Simulation summary

| crystal | system | functional | remark | formal-charge ionic polarization [μC/cm²] |
|---|---|---|---|---|
| Ba-doped Sr5Ti4O13 (Ruddlesden-Popper phase, 2 Sr replaced per 2 formula units) | lowest arrangement found, stress-free, space group Cm, the ideal Ruddlesden-Popper cell's axes a ≤ b | r²SCAN+rVV10 | not checked against measurements; functionals disagree on whether it's polar; the cell is polar, so this may be a frozen ferroelectric's response; includes local shifts around the defects | 4.6 |
| Ca-doped Sr5Ti4O13 (Ruddlesden-Popper phase, 2 Sr replaced per 2 formula units) | lowest arrangement found, stress-free, space group Cc, the ideal Ruddlesden-Popper cell's axes a ≤ b | DFT (LDA) | not checked against measurements; the cell is polar, so this may be a frozen ferroelectric's response; includes local shifts around the defects | 6.1 |
| perovskite NaTaO3 | (110) film at +2% biaxial strain, space group Pna21, pseudocubic axes a ≤ b | r²SCAN+rVV10 | not checked against measurements; functionals disagree on how polar it is; the cell is polar, so this may be a frozen ferroelectric's response; the soft mode is very sensitive to the pseudopotentials | 8.1 |
| Bi–K co-substituted BaTiO3 perovskite, 1 Bi + 1 K on Ba sites in a 8-f.u. cell | zero-stress geometry with Cm symmetry, lowest-energy atomic arrangement found, axes chosen so that a_pc ≤ b_pc ≤ c_pc | DFT-PBEsol | not checked against measurements; functionals give different space groups; the cell is polar, so this may be a frozen ferroelectric's response; includes local shifts around the defects | 34.8 |
| anatase cell of 16 TiO2 units with 1 Sc and 1 P occupying Ti positions | relaxed to zero stress, lowest-energy configuration sampled, SG P1, axes as in ideal anatase, a ≤ b | r²SCAN+rVV10 | not checked against measurements; the cell is polar, so this may be a frozen ferroelectric's response; includes local shifts around the defects | 8.6 |
| coherent, periodic (110) multilayer of perovskite-phase BaTiO3 and BaZrO3 | 3 and 1 cation planes in turn, stress-free, space group Pmm2, pseudocubic axes a ≤ b | r²SCAN+rVV10 | not checked against measurements; the cell is polar, so this may be a frozen ferroelectric's response | 20.4 |
| BaTiO3 in the perovskite structure with 4 Sr and 4 Hf substituting for Ba and Ti, respectively, per 8 f.u. | SG P1, 1 SQS cell, unstressed, pc axes a ≤ b ≤ c | r²SCAN+rVV10 | not checked against measurements; the cell is polar, so this may be a frozen ferroelectric's response; includes local shifts around the defects | 8.6 |
| perovskite BaTiO3 with 6 Pb for Ba in 8 formula units | one quasi-random cell, stress-free, space group P4mm, pseudocubic axes a ≤ b ≤ c | DFT (LDA) | not checked against measurements; the cell is polar, so this may be a frozen ferroelectric's response; includes local shifts around the defects | 40.6 |